First-principles data

CrB-type SiY, uniaxial strain ∥ [010]: -4.5% / r²SCAN / electronic density of states near the Fermi level (within about 0.2 eV): 0.477 states/eV per atom / Fermi-surface average of vF: 4.739 10⁵ m/s / strain energy Es: 30.31 meV atom⁻¹ / uniaxial stress (tension positive): -10.21 GPa
Al3Hf2Zr [Cmmm] / GGA-PBEsol / lowest zone-center optical phonon frequency (negative if imaginary): 126.9 1/cm
Au5Pt [Cmmm] / GGA-PBEsol / atomic volume: 17 A^3/atom
Li7TaO6 [R3], -0.75% biaxial strain in the (11-20) plane / HSE / computed Eg^dir: 6.360 eV
MgPb3Se2Te2 [R3m], lattice fixed to that of Pb3CdSe2Te2 / rSCAN / computed Eg^dir: 0.980 eV
AlBaRhZr [F-43m] / PET-OMat-S (machine-learned potential) / lowest zone-center optical phonon frequency (negative if imaginary): 85.54 1/cm
LuPd [Pm-3m], lattice fixed to that of ScPd / DFT-LDA / electronic density of states near the Fermi level (within about 0.2 eV): 0.520 states/eV per atom / Fermi-surface average of vF: 8.052 10⁵ m/s
F2LaS2Sb [Pmn2_1], biaxially strained by +1.5% in the (001) plane / DD-r2SCANH / computed Eg^dir: 2.928 eV
MgSnZn [P6_3mc] / PET-MAD-S 1.6 (machine-learned potential) / Voigt–Reuss–Hill shear modulus: 24.38 GPa / Young's modulus E in the Hill approximation: 63.66 GPa / elastic stiffness constant C11: 97.59 GPa / elastic stiffness constant C12: 53.22 GPa / elastic stiffness constant C13: 25.57 GPa / elastic stiffness constant C33: 92.06 GPa
Sn2Ge7Si [P1] / GGA-PBEsol / polycrystalline longitudinal elastic wave velocity vl: 4.734 km s⁻¹ / polycrystalline shear wave velocity: 2.805 km s⁻¹ / ΘD (elastic): 317.9 K
Ag3Ba2LiY2 [I4mm] / DFT-LDA / atomic volume: 26 A^3/atom
PbS2Sn [C2/m] / DFT-LDA / atomic volume: 24 A^3/atom
Hg5S4Te [R3m] / PET-MAD-S 1.6 (machine-learned potential) / lowest zone-center optical phonon frequency (negative if imaginary): 16.34 1/cm
KLiBeTe2 [P3m1] / LAK / computed Eg^dir: 2.058 eV
LaMgNi2P2 [P-3m1] / PBEsol+DMFT / maximum long-time d-shell magnetic moment in the paramagnetic phase: 0.071 Bohr magnetons / largest instantaneous d-shell magnetic moment: 0.950 Bohr magnetons / QP mass enhancement: 1.222
tetragonal SiS2 [I-42d], +1.6% biaxial strain in the (110) plane, other dimensions held / r²SCAN / strain energy Es: 2.539 meV atom⁻¹ / ⟨σ∥⟩ (tension positive): 1.209 GPa
MgGa2SeS2Te [P1] / DFT-LDA / atomic volume: 24 A^3/atom
Ga2Pd [Fm-3m] / HSE / elastic stiffness constant C44: 23.84 GPa / ν (Hill average): 0.414 / polycrystalline longitudinal elastic wave velocity vl: 4.089 km s⁻¹ / polycrystalline shear wave velocity: 1.563 km s⁻¹ / ΘD (elastic): 203.5 K
AgAs4Ba4Li3 [Imm2] / r2SCAN+rVV10 / atomic volume: 27 A^3/atom
Cu2Zn3 [R-3m] / PET-MAD-S 1.6 (machine-learned potential) (remark: without LO-TO splitting) / maximum zone-center phonon frequency (no LO-TO splitting): 200 1/cm
PtSn2Te6 [P-3m1] / rev-vdW-DF2 / atomic volume: 30 A^3/atom
CuPbSeTe [Amm2] / rVV10 / atomic volume: 27 A^3/atom
As4CdSi2Zn [I-4], biaxially strained by +2% in the (100) plane / PBE0 / lowest zone-center optical phonon frequency (negative if imaginary): 65.92 1/cm
NaBi2TaO6 [R3], -3% biaxial strain in the (10-10) plane / r²SCAN / lattice parameter c: 14.21 Å / ρ_calc: 8.548 g/cm3 / nearest-neighbor distance averaged over all atoms: 2.066 Å / min. O–1NN distance: 1.912 Å / d_max from O to its first coordination shell: 2.528 Å / out-of-plane strain ε⊥ for the (10-10) orientation: 3.479 %
Li2O [Fm-3m] / HSE / lattice parameter a: 4.566 Å / ρ_calc: 2.085 g/cm3 / nearest-neighbor distance averaged over all atoms: 1.977 Å / average distance from Li to its 4 nearest neighbors: 1.977 Å [experiment: a = 4.613 Å (fluorite), density 2.013 g/cm³ (given as specific gravity)]
GaO4V [F-43m] / rMGGAC (remark: doubtful: the run may have ended in a false, metastable or unconverged electronic or spin state) / computed band gap: 4.5 eV
AlO4Sr2 [I4/mmm] / HSE / E_f: -2.6 eV atom⁻¹
AuInPd2 [P4mm] / MACE-MPA-0 (machine-learned potential) (remark: without LO-TO splitting) / maximum zone-center phonon frequency (no LO-TO splitting): 152 1/cm
AlReSn [P4/nmm] / r²SCAN / ρ_calc: 11.03 g/cm3 / nearest-neighbor distance averaged over all atoms: 2.701 Å / lattice parameter a: 3.382 Å / lattice parameter c: 8.737 Å / average Sn-site bond length (10 nearest neighbors): 2.937 Å
KPSn [R3m] / GGA-PBEsol / computed band gap: 0.9 eV
monoclinic Cu2S3Si, uniaxial strain ∥ [001]: +3.6% / r2SCAN+D4 / atomic volume: 17 A^3/atom
Al3As7Ga2In2 [R3m] / GGA-PBEsol / atomic volume: 24 A^3/atom